Simulation summary

We ran SevenNet-l3i5 (machine-learned potential) on AlGa5N6 (Cm, #8) (remark: without LO-TO splitting) and found that its highest zone-center phonon frequency is 698 cm⁻¹. We ran DFT (PBEsol) on PtSiTi (Pnma, #62) (-4.5% biaxial strain in the (001) plane, other dimensions held) (remark: without LO-TO splitting) and found that its highest zone-center phonon frequency is 512 cm⁻¹. When BaClNSr (R3m, #160) (on the lattice of BaSrNBr) is calculated with SevenNet-l3i5 (machine-learned potential) (remark: without LO-TO splitting), the highest zone-center phonon frequency is 321 cm⁻¹. When AlAs2In2Sb (P3m1, #156) (at 2 GPa) is calculated with PET-MAD-S 1.6 (machine-learned potential) (remark: without LO-TO splitting), the highest zone-center phonon frequency is 332 cm⁻¹.